Simulation summary

According to HSE06 on r2SCAN+rVV10 geometries, monoclinic (P21/c) Hf0.5Zr0.5O2 with Al on 6.25% of cation sites and Cl on 3.12% of anion sites (zero pressure, one Hf15Zr15Al2O62Cl2 SQS) (remark: not checked against measurements) has a calculated band gap (counting any defect levels) of 5.38 eV.
At the r²SCAN level, an extra Co atom in amorphous Ta2O5 (charge +2, mean over cells' lowest sites) (remark: a learned potential made the glass) shows a Bader charge of Co of 1.41 e and a spin moment of the whole cell (N↑ − N↓) of 3 Bohr magnetons.
At the HSE06 on r2SCAN geometries level, amorphous CaMgSi2O6 with one added La atom (in charge state +2, EF = (E_VBM + E_CBM)/2, averaged over the most favourable site per cell) (remark: not checked against measurements; a learned potential made the glass; charge or spin leaves the guest in some cells; an electronic state is unsure) shows a solution energy (atomic La reference) of -6.92 eV.
According to transition-state theory on r2SCAN+rVV10, the reaction PHC(CH3)3* → PH* + H* + CH2C(CH3)2(g) (β-hydride elimination; the group's β H atom goes to a surface Sb atom that is three or more bonds from its site) at two bonded surface atoms (Ga-PHC(CH3)3 and Sb-H) on otherwise clean GaSb(110) (1.58 nm² cell) (remark: not checked against measurements; a lower path may exist; the products lie above the transition state) has a decadic logarithm of the kinetic constant in 1/s from the starting configuration of the reaction path at 400 °C of -5.8, a decadic logarithm of the kinetic constant in 1/s from the starting configuration of the reaction path at 550 °C of -2.0 and a decadic logarithm of the kinetic constant in 1/s from the starting configuration of the reaction path at 700 °C of 0.6.